Simulation summary

compound	symmetry	method	remark	result
Zr3Cu	P4/mmm	LDA	-	density of states within about 0.2 eV of the Fermi level 0.850 states/eV per atom
IrCu	Pm-3m	HSE12	-	density of states within about 0.2 eV of the Fermi level 1.375 states/eV per atom; mean Fermi velocity 4.095 10⁵ m/s
Ta3V3CN2	P3m1	PBEsol	-	density of states within about 0.2 eV of the Fermi level 0.499 states/eV per atom; shear modulus (Hill average) 137.4 GPa; Young's modulus (Hill average) 350.6 GPa; elastic constant C11 483.2 GPa; elastic constant C12 140.1 GPa; elastic constant C13 159.5 GPa
AuAg2In	Pmmm	r2SCAN	-	density of states within about 0.2 eV of the Fermi level 0.272 states/eV per atom; mean Fermi velocity 12.81 10⁵ m/s; Drude plasma energy (mean over directions) 8.600 eV; resistivity times mean free path, ρλ (mean over directions) 9.225 10⁻¹⁶ Ω m²
Ba2AgMg	Amm2	LDA+U	-	density of states within about 0.2 eV of the Fermi level 0.778 states/eV per atom; mean Fermi velocity 3.431 10⁵ m/s
InAlTe3	R32	LDA	-	density of states within about 0.2 eV of the Fermi level 0.113 states/eV per atom
CaRhP	P-6m2	MS2	doubtful	density of states within about 0.2 eV of the Fermi level 0.725 states/eV per atom
YAg2Ga2	I4/mmm	HSE12s	-	density of states within about 0.2 eV of the Fermi level 0.435 states/eV per atom
Ti2Ga	P-62m	r2SCAN	-	density of states within about 0.2 eV of the Fermi level 0.687 states/eV per atom; Drude plasma energy (mean over directions) 2.676 eV; Drude plasma energy (in the basal plane) 2.816 eV; Drude plasma energy (along c) 2.371 eV; resistivity times mean free path, ρλ (mean over directions) 20.51 10⁻¹⁶ Ω m²; resistivity times mean free path, ρλ (in the basal plane) 20.95 10⁻¹⁶ Ω m²
CaYCu2Ge2	P-3m1	PBEsol	-	density of states within about 0.2 eV of the Fermi level 0.569 states/eV per atom; shear modulus (Hill average) 46.77 GPa; Young's modulus (Hill average) 116.1 GPa; elastic constant C11 175.8 GPa; elastic constant C12 42.26 GPa; elastic constant C13 54.26 GPa
YHfZr2	P4/mmm	HISS+SOC	-	density of states within about 0.2 eV of the Fermi level 1.417 states/eV per atom; mean Fermi velocity 2.726 10⁵ m/s
ZrTiNbN3	P3m1	optB88-vdW	-	density of states within about 0.2 eV of the Fermi level 0.411 states/eV per atom